Computed values

AuMn (space group P4/mmm) | PBE | largest atomic moment 3.92 μB | magnetisation 0.00 T | size of the spin polarisation at Fermi level 0.0 % | lead of parallel spins over the best other order -123.1 meV per magnetic atom [lab value: ordered moment 4.6 μB (CsCl type, tetragonally distorted at room temperature, for Mn, extrapolated to 0 K)]
CoFeRe₂B₂ (space group Pmc2₁) | r2SCAN | largest atomic moment 2.07 μB | magnetisation 0.00 T | size of the spin polarisation at Fermi level 0.0 % | lead of parallel spins over the best other order -27 meV per magnetic atom
Fe₄Rb₂O₇ (space group C2/m) | r²SCAN+U | largest atomic moment 3.98 μB | magnetisation 0.00 T | lead of parallel spins over the best other order -178 meV per magnetic atom
AuFe₂Mn (space group Pmma) | r2SCAN | largest atomic moment 3.92 μB | magnetisation 0.00 T | size of the spin polarisation at Fermi level 0.0 % | lead of parallel spins over the best other order -23 meV per magnetic atom
YbPb₂F₆ (space group P6̄2m) | r2SCAN (remark: the magnetic order is undecided) | largest atomic moment 0.41 μB | magnetisation 0.04 T | size of the spin polarisation at Fermi level 90 % | lead of parallel spins over the best other order 0.0 meV per magnetic atom
CoPbK₂O₄ (space group C2) | r2SCAN | largest atomic moment 2.90 μB | magnetisation 0.00 T | lead of parallel spins over the best other order -30 meV per magnetic atom
Pd₅Co₇Lu₂ (space group I4/mmm) | r2SCAN (remark: the magnetic order is undecided) | largest atomic moment 2.11 μB | magnetisation 0.79 T | size of the spin polarisation at Fermi level 62 % | lead of parallel spins over the best other order 0.3 meV per magnetic atom
MnRbH₃ (space group R3̄m) | r²SCAN+rVV10 | largest atomic moment 3.37 μB | magnetisation 0.00 T | lead of parallel spins over the best other order -75.6 meV per magnetic atom
MnScO3 (space group P21/c) | r²SCAN+U (remark: the magnetic order is undecided) | largest atomic moment 3.34 μB | magnetisation 0.88 T | lead of parallel spins over the best other order 0.0 meV per magnetic atom [lab value: MnScO3 (hexagonal YMnO3 type, P63cm): ordered moment 4 μB (for Mn, approximate, neutron diffraction)]
CsMnO2 (space group I-42d) | r2SCAN | largest atomic moment 3.23 μB | magnetisation 0.62 T | size of the spin polarisation at Fermi level 100 % | lead of parallel spins over the best other order 45 meV per magnetic atom
EuSrSe₄ (space group P4/nbm) | r2SCAN | largest atomic moment 6.82 μB | magnetisation 0.50 T | size of the spin polarisation at Fermi level 86 % | lead of parallel spins over the best other order 0.0 meV per magnetic atom
NiF₃ (space group C2/m) | r²SCAN+U | largest atomic moment 1.63 μB | magnetisation 0.19 T | lead of parallel spins over the best other order 7.3 meV per magnetic atom